Simulation summary

At the r2SCAN + harmonic transition-state theory on rescaled RPBE geometries and vibrations level, phosphorus hopping between interstitial positions in nickel [Fm-3m] (ferromagnetic state) (remark: not checked against measurements; this functional tends to overestimate metals' moments; most of the impurity would be trapped at vacancies, so a measured diffusivity would be lower) shows a log₁₀ D (D in m²/s) at 100 °C of -20.5, a log₁₀ D (D in m²/s) at 400 °C of -13.8, a log₁₀ D (D in m²/s) at 800 °C of -10.7, an effective activation energy of diffusivity, −k_B d(ln D)/d(1/T), at 400 °C of 1.11 eV and a log₁₀[D₀/(m² s⁻¹)] at 400 °C of -5.5.

According to PBEsol + harmonic transition-state theory on rescaled r2SCAN geometries and vibrations, oxygen hopping between interstitial positions in molybdenum mononitride [Pnma] (stable site: O in place of N, N pushed out, slowest path, the [100] direction) (remark: not checked against measurements; the lowest interstitial has a host atom off its site, which may take a high barrier to reach; in the undisturbed crystal it would dissolve less, bind to vacancies much more strongly and perhaps move faster; the small cell strains the saddle, raising its energy; one saddle of the network is mostly a move of host atoms, with an assumed prefactor; one hop wasn't confirmed by a DFT saddle, so a barrier may be higher; a lower path may have been missed; most of the impurity would be trapped at vacancies, so a measured diffusivity would be lower; reaching this path from the most stable site may cost more) has a log₁₀ D (D in m²/s) at 100 °C of -51.4, a log₁₀ D (D in m²/s) at 400 °C of -31.6, a log₁₀ D (D in m²/s) at 800 °C of -22.5, an effective activation energy of diffusivity, −k_B d(ln D)/d(1/T), at 400 °C of 3.28 eV and a log₁₀[D₀/(m² s⁻¹)] at 400 °C of -7.0.

According to r2SCAN+rVV10 + harmonic transition-state theory on rescaled r2SCAN geometries and vibrations, nitrogen hopping between interstitial positions in titanium diboride [P6/mmm] (least favorable direction for diffusion, contained in the (001) plane) (remark: not checked against measurements; one hop wasn't confirmed by a DFT saddle, so a barrier may be higher; most of the impurity would be trapped at vacancies, so a measured diffusivity would be lower; reaching this path from the most stable site may cost more) has a log₁₀ D (D in m²/s) at 100 °C of -12.2, a log₁₀ D (D in m²/s) at 400 °C of -10.3, a log₁₀ D (D in m²/s) at 800 °C of -9.4, an effective activation energy of diffusivity, −k_B d(ln D)/d(1/T), at 400 °C of 0.32 eV and a log₁₀[D₀/(m² s⁻¹)] at 400 °C of -7.9.

At the r2SCAN + harmonic transition-state theory level, iodine hopping between interstitial positions in tantalum nitride [P-62m] (in its stable configuration I displaces N and occupies its site, along [001], where diffusion is fastest) (remark: not checked against measurements; the small cell strains the interstitial, raising its energy; the small cell strains the saddle, raising its energy; one saddle of the network is mostly a move of host atoms, with an assumed prefactor; a lower path may have been missed; most of the impurity would be trapped at vacancies, so a measured diffusivity would be lower) shows a log₁₀ D (D in m²/s) at 100 °C of -60.4, a log₁₀ D (D in m²/s) at 400 °C of -36.6, a log₁₀ D (D in m²/s) at 800 °C of -25.6, an effective activation energy of diffusivity, −k_B d(ln D)/d(1/T), at 400 °C of 3.95 eV and a log₁₀[D₀/(m² s⁻¹)] at 400 °C of -7.1.

According to RPBE + harmonic transition-state theory on rescaled r2SCAN geometries and vibrations, an extra B atom in amorphous Al60Ti40 (mean over cells, no tunneling) (remark: not checked against measurements; a site's energy may be too low, if the glass itself settled; a most stable site has a host atom moved to another place, and a lower one may have been missed; a learned potential made the glass; may be off by several orders of magnitude) has a log10 diffusivity (m²/s, 25 °C) of -38.0, a log10 diffusivity (m²/s, 100 °C) of -31.7 and a log10 diffusivity (m²/s, 400 °C) of -20.4.

At the r2SCAN + harmonic transition-state theory on rescaled RPBE geometries and vibrations level, phosphorus hopping between interstitial positions in cobalt [P63/mmc] (ferromagnetic, along the slowest direction, [001]) (remark: not checked against measurements; this functional tends to overestimate metals' moments; most of the impurity would be trapped at vacancies, so a measured diffusivity would be lower) shows a log₁₀ D (D in m²/s) at 100 °C of -17.9, a log₁₀ D (D in m²/s) at 400 °C of -12.8, a log₁₀ D (D in m²/s) at 800 °C of -10.5, an effective activation energy of diffusivity, −k_B d(ln D)/d(1/T), at 400 °C of 0.84 eV and a log₁₀[D₀/(m² s⁻¹)] at 400 °C of -6.5.

At the RPBE + harmonic transition-state theory on rescaled r2SCAN geometries and vibrations level, B migration by the interstitial mechanism in Ti2CN [I41/amd] (in the slowest direction, along [001]) (remark: not checked against measurements; most of the impurity would be trapped at vacancies, so a measured diffusivity would be lower) shows a log₁₀ D (D in m²/s) at 100 °C of -22.8, a log₁₀ D (D in m²/s) at 400 °C of -15.5, a log₁₀ D (D in m²/s) at 800 °C of -12.2, an effective activation energy of diffusivity, −k_B d(ln D)/d(1/T), at 400 °C of 1.21 eV and a log₁₀[D₀/(m² s⁻¹)] at 400 °C of -6.5.

According to RPBE + harmonic transition-state theory on rescaled r2SCAN geometries and vibrations, helium hopping between interstitial positions in titanium trialuminide [I4/mmm] (slowest direction, parallel to [001]) (remark: not checked against measurements; most of the impurity would be trapped at vacancies, so a measured diffusivity would be lower) has a log₁₀ D (D in m²/s) at 100 °C of -16.7, a log₁₀ D (D in m²/s) at 400 °C of -11.5, a log₁₀ D (D in m²/s) at 800 °C of -9.0, an effective activation energy of diffusivity, −k_B d(ln D)/d(1/T), at 400 °C of 0.88 eV and a log₁₀[D₀/(m² s⁻¹)] at 400 °C of -4.9.

At the r2SCAN+rVV10 + harmonic transition-state theory on rescaled r2SCAN geometries and vibrations level, fluorine hopping between interstitial positions in zirconium diboride [P6/mmm] (fast-diffusion direction, parallel to the (001) plane) (remark: not checked against measurements; most of the impurity would be trapped at vacancies, so a measured diffusivity would be lower) shows a log₁₀ D (D in m²/s) at 100 °C of -24.3, a log₁₀ D (D in m²/s) at 400 °C of -16.3, a log₁₀ D (D in m²/s) at 800 °C of -12.6, an effective activation energy of diffusivity, −k_B d(ln D)/d(1/T), at 400 °C of 1.34 eV and a log₁₀[D₀/(m² s⁻¹)] at 400 °C of -6.3.

At the RPBE + harmonic transition-state theory on rescaled r2SCAN geometries and vibrations level, F migration by the interstitial mechanism in Nb4N3 [I4/mmm] (at rest F takes a site of N and pushes that atom out, in the fastest direction, nearly isotropic) (remark: not checked against measurements; the lowest interstitial has a host atom off its site, which may take a high barrier to reach; most of the impurity would be trapped at vacancies, so a measured diffusivity would be lower) shows a log₁₀ D (D in m²/s) at 100 °C of -46.5, a log₁₀ D (D in m²/s) at 400 °C of -28.8, a log₁₀ D (D in m²/s) at 800 °C of -20.5, an effective activation energy of diffusivity, −k_B d(ln D)/d(1/T), at 400 °C of 2.95 eV and a log₁₀[D₀/(m² s⁻¹)] at 400 °C of -6.7.

According to r2SCAN+rVV10 + harmonic transition-state theory on rescaled r2SCAN geometries and vibrations, bromine hopping between interstitial positions in hafnium nitride [Fm-3m] (in its equilibrium configuration Br kicks out a host N atom and occupies its site) (remark: not checked against measurements; the small cell strains the interstitial, raising its energy; the small cell strains the saddle, raising its energy; most of the impurity would be trapped at vacancies, so a measured diffusivity would be lower) has a log₁₀ D (D in m²/s) at 100 °C of -45.2, a log₁₀ D (D in m²/s) at 400 °C of -28.3, a log₁₀ D (D in m²/s) at 800 °C of -20.4, an effective activation energy of diffusivity, −k_B d(ln D)/d(1/T), at 400 °C of 2.81 eV and a log₁₀[D₀/(m² s⁻¹)] at 400 °C of -7.2.

At the PBEsol + harmonic transition-state theory on rescaled r2SCAN geometries and vibrations level, an extra O atom in amorphous Ti38B25N37 (mean over cells, no tunneling) (remark: not checked against measurements; a cell of the glass isn't fully settled; the settled glass's own saddles weren't calculated, which makes the barrier unsure; mostly host atoms move at a saddle, so the prefactor is poor; a most stable site has a host atom moved to another place, and a lower one may have been missed; a site's energy may be too low, if the glass itself settled; for H in metallic glasses such barriers are mostly above the measured ones; a learned potential made the glass; may be off by several orders of magnitude) shows a log10 diffusivity (m²/s, 25 °C) of -62.1, a log10 diffusivity (m²/s, 100 °C) of -51.0 and a log10 diffusivity (m²/s, 400 °C) of -31.3.

At the r2SCAN+rVV10 + harmonic transition-state theory on rescaled r2SCAN geometries and vibrations level, oxygen hopping between interstitial positions in rhenium [P63/mmc] (least favorable direction for diffusion, contained in the (001) plane) (remark: the same calculation in r2SCAN missed its lab check on diffusivities; reaching this path from the most stable site may cost more) shows a log₁₀ D (D in m²/s) at 100 °C of -26.6, a log₁₀ D (D in m²/s) at 400 °C of -17.5, a log₁₀ D (D in m²/s) at 800 °C of -13.2, an effective activation energy of diffusivity, −k_B d(ln D)/d(1/T), at 400 °C of 1.52 eV and a log₁₀[D₀/(m² s⁻¹)] at 400 °C of -6.1.